1. N2SrTi (R-3m, #166): LDA average DOS within approximately ±0.2 eV of the Fermi level 0.066 states/eV per atom, Hill shear modulus 128.5 GPa, Hill Young's modulus EH 313.3 GPa, c11 331.7 GPa, c12 100.7 GPa, c13 95.06 GPa
2. CN4Ru2W3 (P3m1, #156), in the Ti2W3CN4 lattice: r2SCAN average DOS within approximately ±0.2 eV of the Fermi level 0.440 states/eV per atom
3. Cu3Au-type InNi3, +2.4% uniaxial strain parallel to [001]: WC average DOS within approximately ±0.2 eV of the Fermi level 1.040 states/eV per atom, ⟨vF⟩ 2.283 10⁵ m/s, DOS spin polarization near EF -47.39 %, maximum spin magnetic moment on a single atom 0.260 μB
4. Ag7Sn (Fm-3m), +1% biaxial strain in the (111) plane: r2SCAN average DOS within approximately ±0.2 eV of the Fermi level 0.245 states/eV per atom, E(ε) − E(0) 1.865 meV per atom, mean in-plane stress (negative in compression) 1.629 GPa
5. AgAsCu2Te4 (I-42m, #121): MS-B86bl average DOS within approximately ±0.2 eV of the Fermi level 0.240 states/eV per atom
6. Bi2SbY3 (P-3m1, #164): HSE03+SOC average DOS within approximately ±0.2 eV of the Fermi level 0.136 states/eV per atom
7. ZrPtNi4 (F-43m), at 7.5 GPa: PBEsol average DOS within approximately ±0.2 eV of the Fermi level 1.018 states/eV per atom
8. CN3TiW3 (Pmm2, #25): HSE06 average DOS within approximately ±0.2 eV of the Fermi level 0.224 states/eV per atom
9. ScIrGa2 (Cmcm), +3% uniaxial strain along [010], other dimensions held: HSE06 average DOS within approximately ±0.2 eV of the Fermi level 0.482 states/eV per atom, E(ε) − E(0) 9.757 meV per atom, uniaxial tensile stress (negative in compression) 5.904 GPa
10. VPd2Ni (P4/mmm): PBEsol+SOC average DOS within approximately ±0.2 eV of the Fermi level 1.331 states/eV per atom
11. C2Nb4PS (P-6m2, #187): SOGGA11 average DOS within approximately ±0.2 eV of the Fermi level 0.422 states/eV per atom
12. Au2CSc2 (R-3m, #166): LDA average DOS within approximately ±0.2 eV of the Fermi level 0.257 states/eV per atom
13. Cu2In2TiZn2Zr (P-4m2, #115): AM05 average DOS within approximately ±0.2 eV of the Fermi level 0.503 states/eV per atom
14. AgAu2Zn (P4/mmm, #123), external pressure of 8 GPa: HSE06 average DOS within approximately ±0.2 eV of the Fermi level 0.243 states/eV per atom, ⟨vF⟩ 11.30 10⁵ m/s
15. TaW5 (Cmmm, #65): HSE06 average DOS within approximately ±0.2 eV of the Fermi level 0.261 states/eV per atom
16. fcc Au, under biaxial strain of -3% in the (111) plane: PBEsol average DOS within approximately ±0.2 eV of the Fermi level 0.279 states/eV per atom, ⟨vF⟩ 13.60 10⁵ m/s, intraband plasma frequency ωp (isotropic average) 9.041 eV, bare in-plane plasma frequency ωp,ab 9.139 eV, ħω_p,c 8.842 eV, (ρλ)_avg over directions 8.261 10⁻¹⁶ Ω m² [experimental value: unstrained Au (Fm-3m): plasma energy 9.01 eV (unscreened Drude value), plasma energy 9 eV (Drude, interband term separate), plasma energy 8.6 eV (Drude fit to optical data)]
17. AuCuZr4 (I422, #97): MS-PBEl average DOS within approximately ±0.2 eV of the Fermi level 1.316 states/eV per atom
18. IrMoO6Ru (P3m1, #156), (0001)-plane biaxial strain: +1%, cell clamped out of plane: r2SCAN average DOS within approximately ±0.2 eV of the Fermi level 0.248 states/eV per atom, DOS spin polarization near EF 11.68 %, maximum spin magnetic moment on a single atom 1.378 μB, E(ε) − E(0) 4.190 meV per atom, mean in-plane stress (negative in compression) 6.763 GPa
19. CuHfSn (P63mc, #186), in the CuTiSn lattice: r2SCAN average DOS within approximately ±0.2 eV of the Fermi level 0.282 states/eV per atom, intraband plasma frequency ωp (isotropic average) 3.461 eV, bare in-plane plasma frequency ωp,ab 2.312 eV, ħω_p,c 5.025 eV, (ρλ)_avg over directions 22.33 10⁻¹⁶ Ω m², ρλ figure of merit for basal-plane transport 46.16 10⁻¹⁶ Ω m²
20. SiZn4 (I4/m, #87), in the Al4Si lattice: HSE06 average DOS within approximately ±0.2 eV of the Fermi level 0.285 states/eV per atom
21. SrAlLaIn (P4mm): SCAN+rVV10 average DOS within approximately ±0.2 eV of the Fermi level 0.552 states/eV per atom
22. AuBaGe2Si (I4mm, #107): HSE06 average DOS within approximately ±0.2 eV of the Fermi level 0.194 states/eV per atom
23. Ca3GeIn2 (Cmmm, #65): LDA (remark: doubtful) average DOS within approximately ±0.2 eV of the Fermi level 0.290 states/eV per atom
24. La2AgAuIn2Ga4 (C2): r2SCAN+SOC average DOS within approximately ±0.2 eV of the Fermi level 0.288 states/eV per atom